Computed values

r²SCAN run on TiAl3 (space group I4/mmm), (001) surface, ending in 2 Al over TiAl, 2 Al and TiAl finished: work function φ = 4.23 eV
r²SCAN run on La21Fe8C12Bi7 (space group #225), (110) surface plane, terminated by 2 Bi over 2 La and 4 La finished: work function φ = 3.00 eV
r²SCAN run on Co8Ge (space group #139), (100) surface plane, terminated by Co2Ge over Co finished: work function φ = 4.46 eV
r²SCAN run on HfNb2C2 (space group #71), (001) surface plane, terminated by Hf over C finished: work function φ = 3.18 eV
r²SCAN run on CuAu3 (space group Pm-3m), (100) surface, ending in 2 Au over CuAu finished: work function φ = 5.00 eV
r²SCAN run on SrZn2Ge2 (space group #139), (101) surface plane, terminated by Sr over Zn finished: work function φ = 2.26 eV
r²SCAN run on SrCoZn2Ga (space group #123), (110) surface plane, terminated by 2 Zn over SrCoGa finished: work function φ = 3.71 eV
r²SCAN run on CuGe2As3 (space group Imm2), (011) surface, ending in half a plane of Cu over As finished: work function φ = 4.77 eV
r²SCAN run on rutile-type IrO2, (110) surface plane, terminated by O over Ir2O2 finished: work function φ = 6.02 eV
r²SCAN run on LiB6C (space group #38), (011) surface plane, terminated by 2 C over Li finished: work function φ = 3.95 eV
r²SCAN run on V5Mo2 (space group #12), (001) surface plane, terminated by Mo over V finished: work function φ = 3.48 eV
r²SCAN run on Ba6Ag2N (space group #14), (010) surface plane, terminated by Ba over Ba finished: work function φ = 2.41 eV